Computed values

| compound | symmetry | functional | remark | E_f [eV/atom] |
|---|---|---|---|---|
| MgYCuP2 | #156 | r2SCAN+D3(BJ) | - | -1.08 |
| ordered TiAgCuAl0.25Ga0.75 | #215 | LDA | doubtful: it includes the strain energy of another functional's geometry | -0.13 |
| TaWN | P31m | MS-PBEl | doubtful: it includes the strain energy of another functional's geometry | -0.35 |
| Zr4S3OH4Br4 | R3m | revTPSS | doubtful: it includes the strain energy of another functional's geometry | -1.43 |
| Ta3NbW5 | Imm2 | PET-OMat-S (machine-learned potential) | - | -0.06 |
| HgTlCl | #129 | r2SCAN | - | -0.76 |
| HgGa4As4S | #160 | HSE06 | - | -0.44 |
| Ni2SnTe2 | #194 | r2SCAN+D3(BJ) | - | -0.29 |
| RaCd2P2 | I4/mmm | r2SCAN | - | -0.63 |
| ZrTi3Co4Ge4 | Pm | PET-OMat-S (machine-learned potential) | - | -0.64 |
| YBiO2Se | #63 | SevenNet-l3i5 (machine-learned potential) | - | -2.00 |
| MnWIr6 | P-6m2 | PET-OMat-S (machine-learned potential) | not the ground state | -0.27 |
| TiCo2NiSi2 | #11 | PBEsol | - | -0.72 |
| ordered Cs0.5Rb0.5CdSb0.5As0.5 | #44 | mBEEF | - | -0.46 |
| FeCo2Pt | #99 | r2SCAN | doubtful: it includes the strain energy of another functional's geometry | -0.10 |
| MgCdHgS3 | Imm2 | HSE06 | - | -0.87 |
| Mn2Rh3Ge | #65 | PET-OMat-S (machine-learned potential) | - | -0.35 |
| BaInP | #62 | HSE06 | doubtful: it includes the strain energy of another functional's geometry | -0.88 |
| BaN3Cl | #11 | PBEsol | - | -1.04 |
| Cu3AlIn2Se6 | #5 | HSE06+D3(BJ) | - | -0.48 |
| HfTaNb | I4mm | r2SCAN-L | doubtful: it includes the strain energy of another functional's geometry | 0.06 |
| SrCaPtAu | #216 | LDA | - | -0.79 |
| RhAu2Zn3 | #123 | GAM | doubtful: it includes the strain energy of another functional's geometry | -0.27 |
| FeCo2PdB4 | #2 | PBEsol | - | -0.31 |